DFT results

r²SCAN with HSE06 band edges run on HfSi₂/CdZnTe₂(001) interface (remark: this method failed a lab check: a barrier's change between two contacts on one III–V crystal; this method failed a lab check: a barrier's change between two nitrides or other such compounds on Si or Ge) finished: E_c − E_F at the interface = 0.69 eV, E_F − E_v at the interface = 0.79 eV
r²SCAN+rVV10 run on Imm2 Cu₂SnTe₃(101)/P-62m CaAgAs(10-10) junction (remark: this method failed a lab check: work of separation) finished: work per unit area to separate the interface into two free surfaces = 1.25 J/m²